Q: What does DFT (r2SCAN) give for the (100) face of half-Heusler MgPtSb in F4̄3m, cubic (top layer half a layer of Pt, then MgSb)?
A: The average surface stress (fxx + fyy)/2 (positive in tension) is 0.2 N/m.

Q: What does r2SCAN+rVV10 give for the (101̄) face of Y₆Se₅ in C2/m, monoclinic (top layer Y₆Se₅, then Y₆Se₅)?
A: The average surface stress (fxx + fyy)/2 (positive in tension) is 1.7 N/m.

Task: estimate the r2SCAN+rVV10 result for the (001) face of MoSbOF₉ in P2₁/c, monoclinic (top layer half a layer of F, then half a layer of F and O).
Answer: average surface stress (fxx + fyy)/2 (positive in tension) 0.0 N/m

Q: What does DFT (r2SCAN) give for the (111) face of Ca₂AgSi₃ in Fmmm, orthorhombic (top layer AgSi, then 2 Ca)?
A: The average surface stress (fxx + fyy)/2 (positive in tension) is 0.3 N/m.

Q: What does DFT (r2SCAN) give for the (100) face of BaAg in Pnma, orthorhombic (top layer Ag, then Ba)?
A: The average surface stress (fxx + fyy)/2 (positive in tension) is 0.0 N/m.

Q: What does DFT (r2SCAN) give for the (110) face of PrRh₃C in Pm3̄m, cubic (top layer half a layer of Rh, then PrRhC)?
A: The average surface stress (fxx + fyy)/2 (positive in tension) is 2.0 N/m.

Task: estimate the DFT (r2SCAN) result for the (10-10) surface of NdMgGa in P-62m (ending in Nd over Ga).
Answer: average surface stress (fxx + fyy)/2 (positive in tension) 0.8 N/m

Task: estimate the DFT (r2SCAN) result for the (112̄0) face of Chevrel-phase YMo₆Se₈ (top layer half a layer of Se, then half a layer of Se and Mo).
Answer: average surface stress (fxx + fyy)/2 (positive in tension) 1.1 N/m

Task: estimate the DFT (r2SCAN) result for the (100) face of α-TiPt (top layer TiPt, then TiPt).
Answer: average surface stress (fxx + fyy)/2 (positive in tension) 2.1 N/m

Task: estimate the DFT (r2SCAN) result for the (010) face of WMo₂Al in Ama2, orthorhombic (top layer half a layer of Al, then WMo).
Answer: average surface stress (fxx + fyy)/2 (positive in tension) 3.4 N/m

Task: estimate the DFT (r2SCAN) result for the (013) face of Mg₆Sn₂Ge in Immm, orthorhombic (top layer Mg, then 2 Mg).
Answer: average surface stress (fxx + fyy)/2 (positive in tension) 0.4 N/m

Task: estimate the r2SCAN+rVV10 result for the (011) face of SrGa₂Te₄ in Cccm, orthorhombic (top layer 2 Te, then SrGa₂).
Answer: average surface stress (fxx + fyy)/2 (positive in tension) 0.6 N/m